formula; case; theory; remark; result
aqueous, acetic acid-promoted hydrolysis of the Si–N linkage of the silicon nitride cluster SiF3–N(SiH3)2; associative pathway, 3 additional explicit waters, etchant concentration 1 mol/L; ωB97M-V/SMD//B3LYP-D4; this method missed its lab check; "electronic energy of the pre-reaction complex with respect to the separated reactants -35.5 kJ mol⁻¹; electronic energy of the first saddle point (Si–O bond formation) measured from the separated reactants -33.0 kJ mol⁻¹; electronic energy of the first intermediate (adduct) relative to the separated reactants -51.4 kJ mol⁻¹; electronic energy of the second saddle point (H transfer) relative to the separated-reactant asymptote -51.2 kJ mol⁻¹; E_el(INT2, adduct) − E_el(separated reactants) -63.5 kJ mol⁻¹; electronic energy of the hydrogen-transfer transition state (TS3) referenced to the infinitely separated reactants -33.0 kJ mol⁻¹"
aqueous-phase H2O2 oxidation of the Si-H bond in SiH2(OH)-H; 1 M etchant, +3 explicit H2O, multi-step oxidation; ωB97M-V/SMD//B3LYP-D4; this method missed its lab check; "electronic energy of the pre-reaction complex with respect to the separated reactants -27.4 kJ mol⁻¹; electronic energy change from the isolated reactants to the first TS (silicon–oxygen bond formation and 2 hydrogen transfers) 28.1 kJ mol⁻¹; ΔE_elec of the intermediate (adduct) vs. separated reactants 26.7 kJ mol⁻¹; second-TS electronic energy referenced to the separated reactants, H-O forms, Si-H breaks, O-O breaks and H transfer 67.9 kJ mol⁻¹; ΔE_elec of the product complex vs. separated reactants -486.4 kJ mol⁻¹"
the aqueous cleavage of the Si-C bond of SiF3-C2H5 (a cluster model of a low-k film, as made or after a plasma) by HF; 3 further explicit waters, etchant at 1 mol/L, associative path; ωB97M-V/SMD//B3LYP-D4; this method missed its lab check; "electronic energy of the pre-reaction complex with respect to the separated reactants -19.1 kJ mol⁻¹; electronic energy of the first saddle point (Si–F bond making with H transfer) relative to the separated-reactant asymptote -7.2 kJ mol⁻¹; ΔE_elec of the intermediate (adduct) vs. separated reactants -33.2 kJ mol⁻¹; electronic energy of the second transition state relative to the separated reactants (Si-O forms, Si-C breaks and 2 H transfers) 86.4 kJ/mol; ΔE_elec of the product complex vs. separated reactants -131.8 kJ mol⁻¹"
aqueous cleavage of the B-O bond of B(OH)F-OSi(OH)3 (a cluster model of borosilicate glass) by two HF; associative reaction path, 1 M etchant as a preformed complex, 3 added explicit waters; ωB97M-V/SMD//B3LYP-D4; this method missed its lab check; "electronic energy of the pre-reaction complex with respect to the separated reactants -42.3 kJ mol⁻¹; electronic energy of the first saddle point (B–F bond making with H transfer) relative to the separated-reactant asymptote -28.2 kJ mol⁻¹; ΔE_elec of the intermediate (adduct) vs. separated reactants -85.8 kJ mol⁻¹; ΔE_elec of the product complex vs. separated reactants -103.6 kJ mol⁻¹"
the aqueous cleavage of the Si-Ge bond of SiH(GeH3)(OH)-GeH3 (a cluster model of SiGe) by water (helped by NH3); 3 further explicit waters, etchant at 1 mol/L, associative path; ωB97M-V/SMD//B3LYP-D4; this method missed its lab check; "electronic energy of the pre-reaction complex with respect to the separated reactants -44.5 kJ mol⁻¹; electronic energy of the first saddle point (Si–O bond making with H transfer) relative to the separated-reactant asymptote -5.4 kJ mol⁻¹; electronic energy of the first intermediate (adduct) relative to the separated reactants -27.6 kJ mol⁻¹; electronic energy change from the isolated reactants to transition state 2 (Si-Ge bond dissociation) -24.7 kJ mol⁻¹; E_el(INT2, bond cleaved, new group on the center) − E_el(separated reactants) -57.9 kJ mol⁻¹; electronic energy of the hydrogen-transfer transition state (TS3) referenced to the infinitely separated reactants -29.1 kJ mol⁻¹"
neutral Si–Ge bond hydrolysis in Si(GeH3)(SiH3)(OH)–GeH3 (SiGe cluster model) in water; 3 additional explicit water molecules, pure water, direct pathway without an adduct; ωB97M-V/SMD//B3LYP-D4; this method missed its lab check; "electronic energy of the pre-reaction complex with respect to the separated reactants -34.2 kJ mol⁻¹; electronic energy of the first transition state relative to the separated reactants (Si-O forms, Si-Ge breaks and 2 H transfers) 43.7 kJ/mol; ΔE_el(INT, bond cleaved, new group on the central atom) vs. separated reactants 26.1 kJ mol⁻¹; relative electronic energy of TS2 (2 H transfers, separated reactants as zero) 48.4 kJ mol⁻¹; ΔE_elec of the product complex vs. separated reactants -96.4 kJ mol⁻¹"
HBr attack on a Ga(OH)2(H2O)-OGa(OH)2(H2O) cluster representing Ga2O3 with Ga–O bond rupture in aqueous medium; microsolvated by 3 additional H2O, c(preassociated etchant) = 1 mol/L, entering ligand first adds to the metal center; ωB97M-V/SMD//B3LYP-D4; "this method missed its lab check; includes the metal's uptake of water; the metal may hold too few waters; forms with a further bridge, which can be much lower, were left out"; "electronic energy of the pre-reaction complex with respect to the separated reactants -120.0 kJ mol⁻¹; electronic energy of the first saddle point (Ga–Br bond making with H transfer) relative to the separated-reactant asymptote -104.2 kJ mol⁻¹"
aqueous Si-N bond cleavage of SiF2-NH in the SiF2NH(SiH2NH) ring (silicon nitride cluster model) by HF with H3O⁺; associative reaction path, 1 M etchant as a preformed complex, 3 added explicit waters; ωB97M-V/SMD//B3LYP-D4; this method missed its lab check; "electronic energy of the pre-reaction complex with respect to the separated reactants -34.8 kJ mol⁻¹; electronic energy of the first saddle point (Si–F bond making with H transfer) relative to the separated-reactant asymptote -33.1 kJ mol⁻¹; electronic energy of the first intermediate (adduct) relative to the separated reactants -163.8 kJ mol⁻¹; E_el(INT2, adduct) − E_el(separated reactants) -164.2 kJ mol⁻¹; ΔE_elec of the product complex vs. separated reactants -227.8 kJ mol⁻¹"
the aqueous cleavage of the Si-H bond of SiH(NH2)2-H (a cluster model of hydrogen-rich nitride or polysilazane) by OH⁻; 3 further explicit waters, etchant at 1 mol/L, associative path; ωB97M-V/SMD//B3LYP-D4; this method missed its lab check; "electronic energy of the pre-reaction complex with respect to the separated reactants -27.4 kJ mol⁻¹; electronic energy of the first saddle point (Si–O bond making with H transfer) relative to the separated-reactant asymptote -16.5 kJ mol⁻¹; electronic energy of the first intermediate (adduct) relative to the separated reactants -57.9 kJ mol⁻¹; electronic energy change from the isolated reactants to transition state 2 (Si-H bond dissociation) -16.1 kJ mol⁻¹; E_el(INT2, bond cleaved, new group on the center) − E_el(separated reactants) -44.0 kJ mol⁻¹; electronic energy of the hydrogen-transfer transition state (TS3) referenced to the infinitely separated reactants -34.9 kJ mol⁻¹"
the aqueous cleavage of the In-N bond of In(OH)F(H2O)-NHIn(OH)2(H2O) (a cluster model of InN) by HF; 3 further explicit waters, etchant at 1 mol/L, a path on which the metal first binds the new group; ωB97M-V/SMD//B3LYP-D4; "this method missed its lab check; includes the metal's uptake of water; the metal may hold too few waters; forms with a further bridge, which can be much lower, were left out"; "electronic energy of the pre-reaction complex with respect to the separated reactants -145.0 kJ mol⁻¹; electronic energy of the first saddle point (In–F bond formation) measured from the separated reactants -120.0 kJ mol⁻¹; electronic energy of the intermediate (bond intact, new non-water ligand on the metal) relative to separated reactants -147.4 kJ mol⁻¹; ΔE_elec of the product complex vs. separated reactants -148.3 kJ mol⁻¹"
the aqueous cleavage of the Ge-O bond of GeF3-OSi(OH)3 (a cluster model of a silicate of Ge) by OH⁻; 3 further explicit waters, etchant at 1 mol/L, associative path; ωB97M-V/SMD//B3LYP-D4; this method missed its lab check; "electronic energy of the pre-reaction complex with respect to the separated reactants -109.1 kJ mol⁻¹; electronic energy of the first intermediate (adduct) relative to the separated reactants -153.7 kJ mol⁻¹; relative electronic energy of TS2 (2 H transfers, separated reactants as zero) -146.7 kJ mol⁻¹; E_el(INT2, adduct) − E_el(separated reactants) -226.7 kJ mol⁻¹; TS3 electronic energy referenced to the free reactants (Ge-O bond-forming step) -207.3 kJ mol⁻¹; electronic energy of the adduct (third intermediate) referenced to the infinitely separated reactants -225.9 kJ mol⁻¹"
aqueous Si(OH)2F-GeH3 + F⁻ reaction (Si–Ge cleavage, SiGe cluster model); associative pathway, 3 additional explicit waters, etchant concentration 1 mol/L; ωB97M-V/SMD//B3LYP-D4; this method missed its lab check; "electronic energy of the pre-reaction complex with respect to the separated reactants -62.4 kJ mol⁻¹; electronic energy of the first saddle point (Si–F bond formation) measured from the separated reactants -48.0 kJ mol⁻¹; electronic energy of the first intermediate (adduct) relative to the separated reactants -77.4 kJ mol⁻¹; electronic energy change from the isolated reactants to transition state 2 (Si-Ge bond dissociation) -37.3 kJ mol⁻¹; E_el(INT2, bond cleaved, new group on the center) − E_el(separated reactants) -58.3 kJ mol⁻¹; electronic energy of the hydrogen-transfer transition state (TS3) referenced to the infinitely separated reactants -44.3 kJ mol⁻¹"
the aqueous cleavage of the Si-C bond of SiF3-CH2NH2 (a cluster model of a low-k film, as made or after a plasma) by OH⁻; 3 further explicit waters, etchant at 1 mol/L, associative path; ωB97M-V/SMD//B3LYP-D4; this method missed its lab check; "electronic energy of the pre-reaction complex with respect to the separated reactants -30.2 kJ mol⁻¹; electronic energy of the first saddle point (Si–O bond making with H transfer) relative to the separated-reactant asymptote -24.0 kJ mol⁻¹; electronic energy of the first intermediate (adduct) relative to the separated reactants -147.5 kJ mol⁻¹; ΔE_TS2 vs. isolated reactants, Si-O formation + H transfer -97.7 kJ mol⁻¹; E_el(INT2, adduct) − E_el(separated reactants) -148.9 kJ mol⁻¹; relative electronic energy of TS3 (Si–C scission with H transfer, separated reactants = 0) -43.6 kJ mol⁻¹"
aqueous cleavage of the Si-O bond of Si(OH)2-O in the ring Si(OH)2O(SiH2O)2 (a cluster model of strained SiO2) by HO2⁻ (keeping its O-O bond); associative pathway, 3 additional explicit waters, etchant concentration 1 mol/L; ωB97M-V/SMD//B3LYP-D4; this method missed its lab check; "electronic energy of the pre-reaction complex with respect to the separated reactants -85.6 kJ mol⁻¹; electronic energy of the first saddle point (Si–O bond formation) measured from the separated reactants -45.8 kJ mol⁻¹; ΔE_elec of the intermediate (adduct) vs. separated reactants -74.4 kJ mol⁻¹; electronic energy change from the isolated reactants to transition state 2 (Si-O bond dissociation) -36.3 kJ mol⁻¹; ΔE_elec of the product complex vs. separated reactants -77.2 kJ mol⁻¹"
aqueous cleavage of the Si-H bond of SiH2(NH2)-H (a cluster model of hydrogen-rich nitride or polysilazane) by water; pure water, 3 explicit water molecules added, via the associative pathway; ωB97M-V/SMD//B3LYP-D4; this method missed its lab check; "electronic energy of the pre-reaction complex with respect to the separated reactants -23.0 kJ mol⁻¹; electronic energy change from the isolated reactants to the first TS (silicon–oxygen bond formation and 4 hydrogen transfers) 29.6 kJ mol⁻¹; ΔE_elec of the intermediate (adduct) vs. separated reactants -61.3 kJ mol⁻¹; electronic energy of the second transition state relative to the separated reactants (Si-H breaks and 2 H transfers) 44.9 kJ/mol; ΔE_elec of the product complex vs. separated reactants -119.4 kJ mol⁻¹"